Calculated properties

Calculations on a Ga atom (bonded to 4 O; to 5 O without the defect; 2.71 Å from the defect) at interstitial H (charge -1; as H on metal; nearest metals Ga at 1.6 Å, Ga at 2.6 Å, Ga at 2.7 Å, Ga at 2.8 Å and Zn at 2.9 Å) in amorphous ternary oxide containing gallium and zinc in a mole ratio of 5 to 1 with HSE06 on r2SCAN geometries (remark: such values missed their lab check; a learned potential made the glass; usually not the lowest form at this charge) yield a ⁷¹Ga quadrupole coupling C_Q (eQV_zz/h) of 20.7 MHz.